gaseous CH2FCl, name: chlorofluoromethane
functional: r2SCAN-D4//ωB97X-D3(BJ)
remark: not checked against measurements
electron affinity (adiabatic, anion in loosely held pieces): 0.44 eV

the aqueous cleavage of the Hf-O bond of Hf(OH)3-OHf(OH)3 (a cluster model of HfO2) by acetic acid, 3 further explicit waters, etchant at 1 mol/L, a path on which the metal first binds the new group
functional: LC-ωPBE-D3(BJ)/SMD//B3LYP-D4
remark: this method missed its lab check; the change with temperature is unreliable; the metal has fewer neighbors than in many solids, so may react far more easily than its film; the metal may hold too few waters; ωB97M-V's barriers on metals are below measured ones; forms with a further bridge, which can be much lower, were left out
decadic logarithm of the Eyring–Polanyi rate per bond in s⁻¹ at 80 °C with etchant at 1 mol dm⁻³: 4.5